{"formula": "PdPt₃Ga₂", "sg": "Pmc2₁", "xc": "DFT (r2SCAN)", "gallium 4p occupation number per atom": 2.2, "normalized first moment of the occupied Ga 4p projected density of states about EF [eV]": -4.52}
{"formula": "Sr2CuAu", "sg": "P21/m", "xc": "DFT (r2SCAN)", "copper 3d occupation number per atom": 9.9, "normalized first moment of the occupied Cu 3d projected density of states about EF [eV]": -2.75, "gold 5d occupation number per atom": 9.8, "normalized first moment of the occupied Au 5d projected density of states about EF [eV]": -4.89}
{"formula": "Ti₆Nb₅Au", "sg": "Immm", "xc": "DFT (r2SCAN)", "titanium 3d occupation number per atom": 2.9, "normalized first moment of the occupied Ti 3d projected density of states about EF [eV]": -1.24, "niobium 4d occupation number per atom": 4.5, "normalized first moment of the occupied Nb 4d projected density of states about EF [eV]": -1.52, "gold 5d occupation number per atom": 9.5, "normalized first moment of the occupied Au 5d projected density of states about EF [eV]": -5.37}
{"formula": "Cr₈Co", "sg": "I4/mmm", "xc": "DFT (r2SCAN)", "chromium 3d occupation number per atom": 5.1, "normalized first moment of the occupied Cr 3d projected density of states about EF [eV]": -2.32, "cobalt 3d occupation number per atom": 7.8, "normalized first moment of the occupied Co 3d projected density of states about EF [eV]": -2.14}
{"formula": "BaSe₂S", "sg": "Cc", "xc": "r2SCAN+rVV10", "barium 5p occupation number per atom": 6.0, "barycentre of the filled part of the Ba 5p band referenced to the valence band edge Ev [eV]": -12.78, "selenium 4p occupation number per atom": 4.6, "barycentre of the filled part of the Se 4p band referenced to the valence band edge Ev [eV]": -2.19, "sulfur 3p occupation number per atom": 4.4, "barycentre of the filled part of the S 3p band referenced to the valence band edge Ev [eV]": -3.40}
{"formula": "ordered W₀.₅Mo₀.₅", "sg": "Cm", "xc": "DFT (r2SCAN)", "tungsten 5d occupation number per atom": 4.8, "normalized first moment of the occupied W 5d projected density of states about EF [eV]": -3.16, "molybdenum 4d occupation number per atom": 5.2, "normalized first moment of the occupied Mo 4d projected density of states about EF [eV]": -3.08}
{"formula": "CaPd₂Bi₃", "sg": "Pmc2₁", "xc": "r2SCAN+rVV10", "palladium 4d occupation number per atom": 9.4, "normalized first moment of the occupied Pd 4d projected density of states about EF [eV]": -3.12, "bismuth 6s occupation number per atom": 1.8, "normalized first moment of the occupied Bi 6s projected density of states about EF [eV]": -11.00, "bismuth 6p occupation number per atom": 3.4, "normalized first moment of the occupied Bi 6p projected density of states about EF [eV]": -3.04}
{"formula": "PbWO₃(SeO₃)", "sg": "P-1", "xc": "DFT (r2SCAN)", "selenium 4p occupation number per atom": 2.1, "barycentre of the filled part of the Se 4p band referenced to the valence band edge Ev [eV]": -4.93, "oxygen 2p occupation number per atom": 4.8, "barycentre of the filled part of the O 2p band referenced to the valence band edge Ev [eV]": -2.95}
{"formula": "TlTiSbO₆", "sg": "P312", "xc": "DFT (r2SCAN)", "thallium 6s occupation number per atom": 0.8, "barycentre of the filled part of the Tl 6s band referenced to the valence band edge Ev [eV]": -5.19, "thallium 6p occupation number per atom": 0.7, "barycentre of the filled part of the Tl 6p band referenced to the valence band edge Ev [eV]": -3.10, "titanium 3d occupation number per atom": 1.9, "barycentre of the filled part of the Ti 3d band referenced to the valence band edge Ev [eV]": -2.80}
{"formula": "Cu₂PdTe₆", "sg": "P-31m", "xc": "r2SCAN+rVV10", "copper 3d occupation number per atom": 9.7, "normalized first moment of the occupied Cu 3d projected density of states about EF [eV]": -3.31, "palladium 4d occupation number per atom": 9.1, "normalized first moment of the occupied Pd 4d projected density of states about EF [eV]": -3.85, "tellurium 5s occupation number per atom": 1.9, "normalized first moment of the occupied Te 5s projected density of states about EF [eV]": -11.56}
{"formula": "Yb2ZnS4", "sg": "Pnma", "xc": "DFT (r2SCAN)", "ytterbium 5d occupation number per atom": 1.9, "ytterbium 4f occupation number per atom": 13.3, "normalized first moment of the occupied Yb 4f projected density of states about EF [eV]": -1.63, "zinc 3d occupation number per atom": 10, "normalized first moment of the occupied Zn 3d projected density of states about EF [eV]": -5.99, "sulfur 3p occupation number per atom": 4.8}
{"formula": "Mg₂Ag₅Ga₄", "sg": "P-1", "xc": "DFT (r2SCAN)", "silver 4d occupation number per atom": 9.8, "normalized first moment of the occupied Ag 4d projected density of states about EF [eV]": -5.35, "gallium 4s occupation number per atom": 1.3, "normalized first moment of the occupied Ga 4s projected density of states about EF [eV]": -6.63, "gallium 4p occupation number per atom": 2.7, "normalized first moment of the occupied Ga 4p projected density of states about EF [eV]": -3.56}